Task: estimate the PBEsol result for the Ga_Sb defect in TiSb₂ (titanium diantimonide) (I4/mcm) (1 out of 16).
Answer: lattice constant a 6.653 Å, lattice constant c 5.628 Å, mean distance from the doped site to its 5 nearest neighbours 2.886 Å and change in volume per atom -1.054 %